Calculated properties

As₂CuGa₃Se₂(001) in P4̄m2 was studied in r2SCAN (remark: may be polar), where its surface energy equals 1.04 J/m2.
Within r²SCAN+rVV10, H₂Li₂Pd in I4/mmm is found to have a density of 4.21 g/cm³, an energy above competing phases of -20 meV/atom, a cohesive energy of 2.92 eV/atom and a states at Fermi level of 0.07 per eV per atom.
Within Meep, on r²SCAN, PrNdTe in I4/mmm is found to have a wire-grid extinction ratio at 365 nm of 16.5 dB and a wire-grid transmittance at 365 nm of 66 %.
TaW in Imma was studied in r²SCAN, from the optical spectrum, where its plasma energy of the free electrons equals 6.64 eV.
Within self-consistent phonons (a learned potential corrected by r²SCAN, on DFT's structure as the potential relaxed it when warm), chalcopyrite silver gallium ditelluride is found to have a temperature from which it is stable by SCPH in a potential corrected to r2SCAN of 0.0 K, an anharmonicity σ, without zero-point motion, at 300 K by SCPH in a potential corrected to r2SCAN of 0.28, a static frequency of the softest mode that doubles the cell at 300 K by SCPH in a potential corrected to r2SCAN of 27 cm⁻¹, a static frequency of the lowest optical mode at Γ at 300 K by SCPH in a potential corrected to r2SCAN of 27 cm⁻¹, a static frequency of the lowest optical mode at Γ, if it's polar, at 300 K by SCPH in a potential corrected to r2SCAN of 27 cm⁻¹ and a lowest static frequency in the superlattice at 300 K by SCPH in a potential corrected to r2SCAN of 22 cm⁻¹.
Within a fit to the RPA's screening (on r²SCAN's bands), O₈SnW₂ in P2/c is found to have an inverse range of the screening of 1.40 Å⁻¹.
Within TASK, AgScSe₂ in P3̄m1 is found to have a calculated band gap of 1.44 eV.
Sm3NiSi2 in Pnma was studied in PBEsol, where its volume equals 22.2 Å³/atom.
Au₄Cd₉ in I4/mmm was studied in r2SCAN, where its net magnetic moment equals 0.00 μB/atom.
CaGdHg₂(111) in Fm3̄m was studied in r2SCAN, where its surface energy equals 0.88 J/m2.
OsSbTe in P2₁/c was studied in r2SCAN, where its lattice thermal conductivity along a at 300 K by the Boltzmann equation in r2SCAN equals 20.96 W/(m K), its lattice thermal conductivity along b at 300 K by the Boltzmann equation in r2SCAN equals 20.40 W/(m K), its lattice thermal conductivity along c at 300 K by the Boltzmann equation in r2SCAN equals 21.05 W/(m K), its free path beyond which half of the heat is carried at 300 K by the Boltzmann equation in r2SCAN equals 84.7 nm, its mean lattice thermal conductivity with one isotope of each element at 300 K by the Boltzmann equation in r2SCAN equals 21.74 W/(m K) and its share of the heat-carrying phonons' scattering that is by four-phonon collisions at 300 K by the Boltzmann equation in r2SCAN equals 3.5 %.
CdHgMg₂Te₄ in I4̄2m was studied in r²SCAN+rVV10, where its net magnetic moment equals 0.00 μB/atom.